First-principles data

crystal, symmetry, case, method, mean NN distance [Å], film thickness t from the outermost nuclear positions [Å], smallest interatomic separation [Å]
Ge2 Se3 Sn1(010) slab, Cm, 8.0-Å-thick slab, GGA-PBEsol, 2.612, 6.038, 2.557
Cd5 S3 Se1 Te1(11-20) slab, R3m, 8.5-Å-thick slab, GGA-PBEsol, 2.524, 7.652, 2.455